Computed values

Crystal & Case & Functional & Remark & Result \\
\hline
alpha-cristobalite SiO₂ (101) surface carrying 4.9 × 10¹⁴ single silanols/cm² & band of the symmetric C-H stretch of CH3 bonded to N (3 modes per cell) at the reacting site after the step O-H* + Hf(NEtMe)4 → O-Hf(NEtMe)3* + HNEtMe, computational cell 1.6 nm² in area & rev-vdW-DF2 & such values missed their lab check in r2SCAN+rVV10; the product may have lower forms & harmonic wavenumber (intensity-weighted mean) 2851 cm-1 \\
c-Si & interstitial Li atom neighboring an interstitial O atom, charge +1, Cs symmetry, local vibrational mode: the 4th highest of 4, mostly of atoms other than the defect's O and Li & DFT-r2SCAN & - & harmonic wavenumber 525 cm-1; harmonic wavenumber (⁶Li in place of ⁷Li at the defect's Li) 527 cm-1 \\